Task: estimate the r²SCAN+rVV10 with HSE06 band edges result for C2/m TiO(201) on Imma MgB7(010) (remark: this method failed a lab check: a barrier's change between two metals on one substrate).
Answer: electron barrier height 0.701 eV and hole barrier height 1.45 eV

Q: What does r²SCAN with HSE06 band edges give for Sc3Si5 on top of Ge(110)?
A: The electron barrier height is 0.263 eV and the hole barrier height is 0.389 eV.

Task: estimate the r²SCAN+rVV10 with HSE06 band edges result for Fm-3m Cu(100) on Fm-3m LiBr(100) (remark: this method failed a lab check: a barrier's change between two metals on one substrate).
Answer: electron barrier height 2.85 eV and hole barrier height 3.29 eV

Q: What does r²SCAN+rVV10 with HSE06 band edges give for 1T'-MoTe2(001) on top of Ba2TiO4(010) (remark: this method failed a lab check: a barrier's change between two metals on one substrate)?
A: The electron barrier height is 4.47 eV and the hole barrier height is 1.29 eV.

Task: estimate the r²SCAN+rVV10 with HSE06 band edges result for Pnma TiSi(001) on Pnma SrZnO2(100) (remark: this method failed a lab check: a barrier's change between two metals on one substrate).
Answer: electron barrier height 0.929 eV and hole barrier height 2.93 eV

Q: What does r²SCAN+rVV10 with HSE06 band edges give for NbRu(111) on top of trigonal Si3N4(10-10) (remark: this method failed a lab check: a barrier's change between two metals on one substrate)?
A: The electron barrier height is 3.63 eV and the hole barrier height is 2.52 eV.

Task: estimate the r²SCAN+rVV10 with HSE06 band edges result for ZrH2(101) on top of Si3Ge(110) [diamond structure (100)], fit 2 (remark: this method failed a lab check: a barrier's change between two metals on one substrate).
Answer: electron barrier height 0.303 eV and hole barrier height 0.522 eV

Q: What does r²SCAN with hybrid band edges give for a-Ge0.7Zr0.3O2/4H-SiC (remark: a learned potential made the glass; this method failed a lab check: barrier for electrons)?
A: The conduction band offset (CBO, Ge0.7Zr0.3O2 relative to 4H-SiC) is 0.520 eV.